First-principles data

[DFT-HSE06] Ge dangling bond (backed by three Ge) with added F near the interface of GeO2 on Ge(001) (model 2), at a depth of 0.0 Å in the Ge from interface 2 (remark: one site in one model): M_tot (spin) for charge state 0 = 0.00 μ_B, nearest-neighbor distance of the F atom, to Ge, charge state 0 = 1.735 angstrom, intrinsic atomic orbital charge, F atom, q = 0 = -0.50 e
[DFT-HSE06] interstitial H in the near-interface region of the Si3N4/GaN(1-100) system, 5.8 Å into the GaN from interface 2, bonded to 1 Ga + 1 N at charge +1, bonded to 3 Ga at charge -1 (remark: one site in one model): M_tot (spin) for charge state +1 = 0.00 μ_B, nearest-neighbor distance of the H atom, to N, charge state +1 = 1.005 angstrom, intrinsic atomic orbital charge, H atom, q = +1 = 0.24 e
[DFT-HSE06] germanium monovacancy near the interface of SiO2 with the (001) face of germanium, depth 4.9 Å in Ge (interface 1), site coordinated by 4 Ge (remark: one site in one model): M_tot (spin) for charge state -4 = 0.00 μ_B, d_min(Ge–Ge) across the vacancy, q = -4 = 2.95 angstrom
[HSE06+D3(BJ)] V_S–Cl pair near the amorphous HfO2/1L WS2 heterointerface, within 1L WS2, 1.5 Å away from interface no. 1 (remark: one site in one model; its depth differs with its charge): M_tot (spin) for charge state -3 = 0.00 μ_B, nearest-neighbor distance of the Cl atom, to Hf, charge state -3 = 2.467 angstrom, intrinsic atomic orbital charge, Cl atom, q = -3 = -0.47 e